Calculated properties

Within PBE+D3(BJ), a 2D sheet of ScNbS4 [P2/m] (1L) is found to have a cleavage energy of 0.48 J/m2.
A sheet of Mo2TeS3 [Cm] (1 layer) was studied in PET-OMat-S+D3(BJ) (machine-learned potential), where its energy of formation equals -0.72 eV/atom.
ordered Ge0.75Sn0.25 [R3m] was studied in optB86b-vdW, where its theoretical band gap equals 0.00 eV.
The (11-20) surface of 2H-AuAlO2 [P63/mmc] (7.3 Å film) was studied in AM05, where its theoretical band gap equals 0.73 eV.
Within DFT-r2SCAN, the (101) surface of Zr2Fe [I4/mcm] (8.3 Å film) is found to have a density of states within about 0.2 eV of the Fermi level of 1.127 states/eV per atom.
Within DFT-PBEsol, a neutral scandium vacancy (V_Sc) in Sc2ZnAl [Fm-3m] (32 atoms per supercell, pure elements as reference) (remark: doubtful) is found to have a defect formation energy of 2.25 eV.
A 2D sheet of In2Ga2Se3Te [Pm] (1L) was studied in r2SCAN+rVV10 (remark: doubtful: it includes the strain energy of another functional's geometry), where its energy of formation equals -0.52 eV/atom.
A slab model of the (001) surface of SrTe (about 13 Å thick, with tin in place of the outermost strontium) was studied in HSE06@PBE, where its theoretical band gap equals 1.08 eV.